Simulation summary

wurtzite AlN (space group P63mc), aluminum-site tantalum (Ta_Al), charge -1, spin 3/2, about Cs symmetry, nucleus: Al with 4 N at 1.82 to 1.90 Å, 3.21 Å from the atom with the most spin, mean of 2 alike / DD-PBE0 on HSE06 geometries (remark: sensitive to the k-mesh) / ²⁷Al quadrupolar coupling constant: -3.71 MHz / atomic spin population (Voronoi partitioning): 0.023 electrons
θ-Al2O3 (space group C2/m), hafnium-hafnium pair (Hf_Al–Hf_Al), charge +1, spin 1/2, on the Al site with 6 O at a mean 1.93 Å and the Al site with 6 O at a mean 1.93 Å, about Cs symmetry, nucleus: Al with 6 O at 1.83 to 2.05 Å, 3.15 Å from the atom with the most spin / DD-PBE0 on HSE06 geometries / ²⁷Al quadrupolar coupling constant: 5.29 MHz / atomic spin population (Voronoi partitioning): 0.002 electrons